Simulation summary

HF attack on a Ge(SiH3)(OH)2-SiH3 cluster representing SiGe with Ge–Si bond rupture in aqueous medium, plus 6 explicit H2O, etchant conc. 1 M, proceeding associatively by ωB97M-V/SMD//B3LYP-D4 (remark: this method missed its lab check; ωB97M-V's barriers for Ge and SiGe are far above those from measured etch rates) => gas-phase electronic energy component of the Gibbs free energy of activation at 25 °C 67.0 kJ mol⁻¹, contribution of implicit solvation to the free energy of activation at 25 °C 26.5 kJ mol⁻¹, ZPE correction to the activation free energy at 25 °C -4.8 kJ mol⁻¹, thermal correction to ΔH‡ at 25 °C (ZPE not included) -2.7 kJ mol⁻¹, −TΔ‡S (25 °C) 60.7 kJ mol⁻¹
bare GaN(10-10), reaction AlMe3 → AlMe2* + Me* (dissociative adsorption), 0.99 nm² cell by r2SCAN+rVV10 (remark: charges from the smooth valence density) => q_Bader of the atoms that came from the gas, with the products adsorbed 0.34 e
transition state of the gas-phase ligand exchange Ru(Me-amd)2(CO)2 + SiH(CH3)3 → RuH(Me-amd)(CO)2 + Si(CH3)3(N(C(CH3)(NCH3))(CH3)), singlet path; Me-amd: N,N'-dimethylacetamidinate by ωB97X-D3(BJ) => absolute frequency of the imaginary mode 41 cm^-1, ruthenium–silicon interatomic distance for the additional bond joining the reactants 2.67 angstrom, Mayer bond order for the additional inter-reactant Ru-Si bond 0.32, sum of Hirshfeld charges on the atoms of the first reactant 0.05 e
silver-containing [1-10] symmetric tilt boundary Σ11(113) in bcc molybdenum, Mo-site substitution, solute areal density 3.04 nm⁻² by r²SCAN => d_min(Ag-Mo) 2.81 angstrom, net Bader charge of the Ag solute atom -0.38 e, GB expansion along the plane normal, referenced to the clean GB 0.07 angstrom
O transport along the coincidence interface of Ir(111) with TaN(0001) of WC type, Ta-terminated, surface cell ratio 16:13, misorientation 13.9°, ε1 = 2.7% and ε2 = 2.7% in TaN by RPBE (remark: the same calculation in r2SCAN missed its lab check; an idealized interface) => E_seg relative to the most stable bulk Ir site (negative = bound) -4.26 eV
O vacancy near the amorphous La2O3/amorphous SiO2 interface, z = 4.6 Å into a-SiO2 (z = 0 at interface 2), bonding neighbors: 2 Si, EF = 0 at the a-La2O3 VBM, O2 molecules as chemical potential reference by HISS (remark: one site in one model; not checked against measurements) => ΔHf (q = 0) 5.52 eV, ΔHf (q = -1) 10.76 eV, ΔHf (q = -2) 15.85 eV
SiO2(101) (α-cristobalite, 4.9 single silanols/nm²), band of the torsion of OH2 bonded to La (mixed with the rock of OH2 bonded to La; one mode per cell) at the reacting site after the step La-O-H* + Hf(NMe2)4 → La-O-Hf(NMe2)3* + HNMe2 (earlier: LaCp3 binds at O-H and loses Cp as CpH, then H2O replaces the grafted group's Cp with OH, releasing CpH (twice)), 1.6 nm² surface cell by GGA-PBEsol (remark: not checked against measurements; another conformer than in r2SCAN+rVV10; other bonds also changed, which the equation doesn't show; the product may have lower forms) => IR intensity per cell with the field normal to the surface 41 km/mol
orthorhombic RhSi (#62), chlorine hopping between interstitial positions, at the energy minimum Cl displaces one Si atom and sits on its lattice site by r2SCAN+rVV10 on rescaled r2SCAN geometries (remark: not checked against measurements; the small cell strains the saddle, raising its energy; one hop wasn't confirmed by a DFT saddle, so a barrier may be higher) => Em along [010] (no ZPE) 1.22 eV, ZPE-corrected migration barrier in the [010] direction (ZPE from r2SCAN) 1.21 eV
amorphous Ga-Zn oxide (Ga:Zn = 5:1), Ga atom (bonded to 5 O at 1.93 to 1.99 Å), defect-free, quenched sample 4 by HSE06 on r2SCAN geometries (remark: such values missed their lab check; a learned potential made the glass) => gallium-71 quadrupolar coupling C_Q 23.5 MHz
gaseous imidazole by binary-encounter-Bethe (BEB) theory on G0W0 levels//ωB97X-D3(BJ) (remark: not checked against measurements) => Maxwellian electron-impact ionization rate coefficient at Te = 2 eV 3.7e-16 m³/s, Maxwellian electron-impact ionization rate coefficient at Te = 3 eV 2.6e-15 m³/s, Maxwellian electron-impact ionization rate coefficient at Te = 5 eV 1.5e-14 m³/s, Maxwellian electron-impact ionization rate coefficient at Te = 10 eV 7.6e-14 m³/s
dissociation of adsorbed CH3CH2OH into adsorbed CH3CH2O and H on Ir(111) with 1.9 preadsorbed Cp ligands per nm², supercell area of 1.61 nm² by RPBE//rev-vdW-DF2 (remark: the layer has a lower arrangement that the search missed; the reactant is unbound in this method, so this means little) => Ea from the adsorbed reactant 0.70 eV
amorphous In2O3, In atom (bonded to 5 O; to 6 O without the defect; 2.29 Å from the defect) at an O vacancy holding two H (charge 0; as two H on metals; the missing O was bonded to 3 In; nearest metals In at 2.2 Å, In at 2.3 Å, In at 2.4 Å, In at 3.2 Å and In at 3.2 Å) by HSE06 on r2SCAN geometries (remark: such values missed their lab check, which had only other elements; a learned potential made the glass) => ¹¹⁵In quadrupolar coupling constant C_Q 284 MHz
AlN, tungsten substituting for aluminum, spin magnetic moments of 0 and 1 μB in charge states +3 and +2, respectively by HSE (remark: such energies were too low in their lab check) => Eem for electron capture at q = +3 (vertical, if radiative) 3.15 eV, optical ionization energy (vertical) for electron detrapping from charge +2 4.77 eV, vertical emission energy for radiative hole capture at charge state +2 0.82 eV, vertical absorption energy for exciting a valence band electron to the defect at charge +3 2.44 eV
gaseous ZnMe(OH), name: hydroxo(methyl)zinc by binary-encounter-Bethe (BEB) theory on G0W0 levels//ωB97X-D3(BJ) (remark: not checked against measurements) => electron energy at the ionization cross section maximum 92 eV
cubic C (#227), substitutional cobalt dopant, charge -1, spin 1, about C3v symmetry, nucleus: C with 4 C at 1.54 to 1.56 Å, 2.94 Å from the atom with the most spin, mean of 3 alike by DD-PBE0 on HSE06 geometries => isotropic ¹³C hyperfine coupling constant 4.97 MHz, axial component b of the carbon-13 hyperfine tensor (A∥ = a + 2b) 0.49 MHz, N↑ − N↓ in the atom's Voronoi cell 0.011 electrons
amorphous gallium zinc oxide with an atomic Ga:Zn ratio of 1:1, Ga atom (bonded to 4 O at 1.83 to 1.89 Å) (the 2nd highest in coupling of 3 such), quenched structure 7, no defects by r²SCAN (remark: such values missed their lab check; a learned potential made the glass) => gallium-71 quadrupolar coupling C_Q 14.9 MHz, quadrupole asymmetry parameter η 0.58
InP, phosphorus-on-indium antisite complexed with tin substituting for indium, ground-state structure at each charge state q by DD-r2SCAN (remark: the pair may not be bound) => minimum principal component of the elastic dipole tensor, charge state +3, Fermi level at the valence band maximum (positive for expansion) -4.1 eV, second-largest principal value of the elastic dipole tensor Pij at q = +3 with the Fermi level at the valence band edge (positive sign for expansion) -3.7 eV, maximum eigenvalue of the elastic dipole tensor Pij for q = +3 and EF = E_VBM (positive = expansive) -3.4 eV
zinc-blende GaAs (F-43m), N on As's site next to Si on Ga's site, in its lowest form at each charge by DD-r2SCAN => minimum principal component of the elastic dipole tensor, charge state -1, Fermi level at the valence band maximum (positive for expansion) -20.1 eV, second-largest principal value of the elastic dipole tensor Pij at q = -1 with the Fermi level at the valence band edge (positive sign for expansion) -15.5 eV, maximum eigenvalue of the elastic dipole tensor Pij for q = -1 and EF = E_VBM (positive = expansive) 1.7 eV
interstitial C near the interface of SiO2 on the polar faces of 4H-SiC (model 3), 0.6 Å into the amorphous SiO2 from interface 2, the C face, (000-1), of 4H-SiC against SiO2, bonded to 1 C + 1 O at charge +2, bonded to 1 C + 1 H + 1 O + 1 Si at charge -2 by TASK (remark: one site in one model; a metastable level in HSE06; includes a wider rearrangement of the stack; the defect moves or rebonds away from this site; a charge may be bound only by the small cell; the same calculation in HSE06 missed its lab check) => ε(-1/-2) − E_VBM, 4H-SiC 2.74 eV
an O vacancy near the interface of ZrO2/SiO2 on Si(001), 2.8 Å into the amorphous ZrO2 from interface 3, the second interface of SiO2 with ZrO2, at a site bonded to 4 Zr, Fermi level at the VBM of Si, against O2 molecules by HISS (remark: one site in one model; the defect moves or rebonds away from this site; a lower structure may be missing; not checked against measurements) => ΔHf (q = +2) 4.59 eV
CH3CH2OH(a) → CH3CHOH(a) + H(a) on the Ru(0001) surface with a preadsorbed chlorine density of 5.9 atoms/nm², supercell area of 1.02 nm² by harmonic transition-state theory on optB88-vdW//rev-vdW-DF2 (remark: the same calculation in rev-vdW-DF2 missed its lab check on clean surfaces' barriers; any barrier to entering the layer is left out) => log10 of the unblocked reaction probability per gas-surface encounter at 300 °C (no blocking by the layer) -3.1
homogeneous gas-phase protolytic reaction between MoCl4F and HF producing MoCl3F2 and HCl by ωB97X-D3(BJ) => first reactant's reacting Mo–Cl bond length 2.28 angstrom, Mayer bond order in reactant 1 of the Mo–Cl bond involved in the reaction 1.11, q(Mo) (Hirshfeld, reactant 1) 0.75 e, length of the reacting H–F bond in the second reactant 0.93 angstrom, Mayer bond order of the second reactant's reacting hydrogen–fluorine bond 0.97
a single V adatom on W(100) by transition-state theory on PBEsol with r2SCAN+rVV10's prefactor (remark: the same calculation in r2SCAN+rVV10 missed its lab check on barriers; the prefactor is assumed, and may be tenfold off) => kex per path, adatom ↔ surface atom (T = 25 °C) 3.6e-22 s⁻¹, kex per path, adatom ↔ surface atom (T = 100 °C) 2.9e-15 s⁻¹, kex per path, adatom ↔ surface atom (T = 250 °C) 2.1e-07 s⁻¹, kex per path, adatom ↔ surface atom (T = 400 °C) 0.0049 s⁻¹
MgO, fluorine substituting for oxygen complexed with scandium substituting for magnesium, charge 0, spin 1, about Cs symmetry, nucleus: O with 6 Mg at 2.10 to 2.13 Å, 4.56 Å from the atom with the most spin, mean of 2 alike by HSE (remark: the ground state is unsure) => a_iso(¹⁷O) -12.9 MHz, A_dip(¹⁷O) (A∥ = A_iso + 2A_dip) -0.62 MHz, ¹⁷O quadrupole coupling constant 0.34 MHz, η 0.34, N↑ − N↓ in the atom's Voronoi cell 0.011 electrons, net s-electron spin within the atom's projector augmented-wave sphere 0.003 electrons
Zn monomer at an A step, the kind with square microfacets, on Zn(0001) by transition-state theory on PBEsol with r2SCAN+rVV10's prefactor (remark: the same calculation in r2SCAN+rVV10 missed its lab check on barriers) => k_edge per path for hopping along the step foot (T = 25 °C) 9.8e+08 s⁻¹, k_edge per path for hopping along the step foot (T = 100 °C) 4.8e+09 s⁻¹, k_edge per path for hopping along the step foot (T = 250 °C) 3e+10 s⁻¹, k_edge per path for hopping along the step foot (T = 400 °C) 8.3e+10 s⁻¹
the reaction 5 MoCl5(g) + 34/3 SiH3CH3(g) → Mo5Si3(s) + 25/3 SiCl3CH3(g) + 31/2 H2(g) + 3 CH4(g) by rev-vdW-DF2 (remark: this method missed its lab check, putting depositions too far uphill) => reaction energy without zero-point or thermal corrections -22.88 eV, Gibbs free energy of reaction at 200 °C and 1 bar partial pressure of each gas -27.46 eV, Gibbs free energy of reaction at 300 °C and 1 bar partial pressure of each gas -28.34 eV, Gibbs free energy of reaction at 400 °C and 1 bar partial pressure of each gas -29.24 eV
amorphous HfO2 bearing 6.7 OH groups per square nanometer, B atom (bonded to 3 C, and to O of the surface) of intact adsorbed BMe3, adsorbed at an areal density of 0.84/nm² by PBEsol ΔSCF on r2SCAN+rVV10 geometries (remark: not checked against measurements; one small patch, and a learned potential made the glass) => core-level B 1s binding-energy shift (relative to B bonded to 3 C in gaseous BMe3) -3.03 eV
a free-standing (110) film of 8 cation layers cut from cubic (fluorite, Fm-3m) CeO2, with 2 HCl taken up on each face per 42 Å² cell by one-shot HSE06 on r2SCAN+rVV10 orbitals and geometries (remark: not checked against measurements; sensitive to the arrangement of H; one-shot gaps come out too wide in this compound; the k-mesh can miss a band edge) => EEA from the bulk CB edge on the high-vacuum-level side of the film 3.91 eV, Eea relative to the bulk conduction-band edge (face with the lower vacuum energy) 3.71 eV
wurtzite ZnO doped with Si (2.08% of cation sites), charge-compensated by cation vacancies (2.08% of cation sites), σ = 0, Zn46SiO48 SQS (one configuration), homogeneous P reversal, wurtzite → h-BN-like → inverted wurtzite by r²SCAN (remark: not checked against measurements) => ΔEsw (switching barrier) 110.5 meV per formula unit, reaction energy of polarization switching, E_final − E_initial, without dopant rearrangement 0.0 meV per formula unit, spontaneous polarisation along c, taken as half the switched charge 84.8 μC/cm2
amorphous indium gallium oxide with an atomic In:Ga ratio of 3:1, O atom (neighbours In at 2.13 Å (which has 5 O), In at 2.17 Å (6 O), In at 2.33 Å (4 O), In at 2.33 Å (6 O); 2.11 Å from the defect) at an O vacancy holding one H (charge -1; as H on metal; the missing O was bonded to 3 In and 1 Ga; nearest metals In at 1.9 Å, In at 2.0 Å, Ga at 2.1 Å, In at 2.7 Å and Ga at 3.7 Å) by LAK on r2SCAN geometries (remark: such values missed their lab check; a learned potential made the glass; it may ionize in a larger cell; metals trap two of the electrons, and in HSE06 such forms are almost never as stable as charge +1; the sign means little, as η is near 1) => oxygen-17 quadrupolar coupling C_Q 1.59 MHz, quadrupole asymmetry parameter η 0.89
AlAs, silicon hopping between interstitial positions, path: the lowest for long-range travel, charge +2 by r²SCAN (remark: not checked against measurements) => minimum eigenvalue of ΔPij = Pij(saddle) − ⟨Pij(ground state)⟩, averaged over orientations, P being the elastic dipole tensor (positive for expansion) 1.6 eV, intermediate principal component of the activation elastic dipole, saddle point minus orientation-averaged ground state (positive if it expands the crystal) 4.3 eV, largest eigenvalue of ΔPij = Pij(saddle) − ⟨Pij(ground state)⟩ averaged over orientations (positive for lattice expansion) 4.3 eV
orthorhombic Si2CN4 (#41), ruthenium substituting for carbon, chemical potentials referenced to the elemental phases by r2SCAN with HSE06 band edges (remark: not converged with the cell's size; not checked against measurements) => energy of defect formation with the Fermi level at the gap centre 4.93 eV, equilibrium charge state for a mid-gap Fermi level -1 e